DFT results

According to r²SCAN, on the structure from HSEsol, of the electrons alone, at long wavelengths, rhombohedral C3LaSc3 (space group R3c) has a n (r²SCAN) of 4.214 and a r2SCAN birefringence of 0.215.
At the r²SCAN, on the structure from HSE06, of the electrons alone, at long wavelengths level, monoclinic CaN3TaZn (space group Cc) shows a n (r²SCAN) of 2.363 and a r2SCAN birefringence of 0.081.
At the r²SCAN, on the structure from HSEsol, of the electrons alone, at long wavelengths level, LiCaBr3Cl2 (space group Pnma) shows a n (r²SCAN) of 2.042 and a r2SCAN birefringence of 1.059.
At the r²SCAN, on the structure from HSE06, of the electrons alone, at long wavelengths level, triclinic As2CuGaGeP2Si (space group P1) shows a n (r²SCAN) of 3.638 and a r2SCAN birefringence of 0.028.
At the r²SCAN, on the structure from HSE06, of the electrons alone, at long wavelengths level, trigonal Ag3Ir5S9 (space group P-31m) shows a n (r²SCAN) of 3.601 and a r2SCAN birefringence of 0.186.
According to r²SCAN, on the structure from r²SCANh, of the electrons alone, at long wavelengths, orthorhombic Ge5Si (space group C2221) has a n (r²SCAN) of 4.862 and a r2SCAN birefringence of 0.517.